crystal & system & theory & bond length from Sn to the ligand's O [Å] & shortest bond length from Sn to hydroxide [Å] & longest bond length from Sn to hydroxide [Å] & shortest bond length from Sn to water [Å] & longest bond length from Sn to water [Å] \\
\hline
[Sn(HO$_{2}$)(OH)$_{3}$(H$_{2}$O)$_{2}$] (solvent: water) & octahedral, singlet, ligand bound by 1 O, protonated at O; ligand, in any protonation state: peroxide & B3LYP-D4/C-PCM with no outer waters & 2.089 & 2.016 & 2.023 & 2.286 & 2.306 \\